First-principles data

[LDA] Zn3S2Te in P3m1, -2% biaxial strain in the (0001) plane: E_strain = 8.252 meV per atom, mean biaxial stress (tension positive) = -3.026 GPa
[MACE-MPA-0 (machine-learned potential)] Fe3CoNi8 in No. 47, (100)-plane biaxial strain: -2.25%, cell clamped out of plane: E_strain = 17.55 meV per atom, mean biaxial stress (tension positive) = -12.02 GPa